Computed values

Calculations on Y3Ga2Si3 [Cmcm] with DFT-r2SCAN yield an enthalpy of formation of -0.7 eV/atom.
Calculations on Hf$_{2}$TiS$_{6}$ [C2/m] with r2SCAN+rVV10 yield an enthalpy of formation of -1.7 eV/atom.
Calculations on CuPdGaO$_{4}$ [Imma] with DFT-r2SCAN yield an enthalpy of formation of -1.1 eV/atom.
Calculations on CaZnBi$_{2}$ [I4/mmm] with r2SCAN+rVV10 yield an enthalpy of formation of -0.5 eV/atom.
Calculations on Y$_{2}$PtSb [Amm2] with r2SCAN+rVV10 yield a number of electrons in occupied 5p states per Sb atom of 3.8 and an occupied Sb 5p band centre relative to E$_{F}$ of -3.39 eV.
With DFT-r2SCAN, we obtain for Sc3HfNi4 [I4/mmm] (remark: metallic, and in good metals electrons carry most of the heat) a B/G of 2.45, a longitudinal sound velocity of 5.18 km/s, a v$_{t}$ of 2.66 km/s, a v$_{m}$ of 2.98 km/s, a θ$_{Debye}$ of 354 K and a theoretical minimum κ$_{L}$ of 0.93 W/(m K).
With DFT-r2SCAN, we obtain for Th$_{3}$Ir$_{2}$Ge$_{4}$ [C2/m] a real part of the dielectric function at 633 nm of 5.7 and an imaginary relative permittivity (2nk) at 633 nm of 17.
With r2SCAN+rVV10, we obtain for Rb$_{3}$NaTh$_{3}$S$_{8}$ [R$\bar{3}$m] a m$_{h}$* (ab plane) of 4.1 m0 and a m$_{h}$* (∥ c) of 12 m0.